Calculated properties

compound & symmetry & system & functional & remark & result \\
\hline
polar orthorhombic HfO2 & Pca2_1 & aluminum–vacancy defect pair (Al(Hf)–V(O)), charge 0, spin 1/2, on the O site with 4 Hf at a mean 2.18 Å, about C1 symmetry, nucleus: Hf with 7 O at 2.06 to 2.25 Å, 3.75 Å from the atom with the most spin & HSE06 hybrid DFT & hardly checked against measurements for such a metal; the electron may be partly the host's own; the orbital term is left out, and may be large; the isotropic part lacks core polarization & principal component of A(¹⁷⁷Hf) with the smallest absolute value 13.8 MHz; ¹⁷⁷Hf A-tensor eigenvalue of intermediate magnitude 14.0 MHz; largest-magnitude principal value of the ¹⁷⁷Hf hyperfine tensor 15.6 MHz \\
α-cristobalite SiO2(101) with 4.9 NH2 per nm² & - & etch step (*O)2SiF2 + HF(g) + H2O(g) → (*O)SiF3 + *OH + H2O(g) (HF breaking the Si-O back bond, with H2O as the proton's relay; once the site has reacted with 1 HF), 1.63 nm² cell & transition-state theory on rev-vdW-DF2//r2SCAN+rVV10 & r2SCAN+rVV10 missed its lab check on barriers; the surface is metastable, as it has a lower form & log10 of the elementary-step rate constant in s⁻¹ from the adsorbed state at T = 25 °C -9.0; log10 of the elementary-step rate constant in s⁻¹ from the adsorbed state at T = 250 °C -0.5; log10 of the elementary-step rate constant in s⁻¹ from the adsorbed state at T = 600 °C 4.0 \\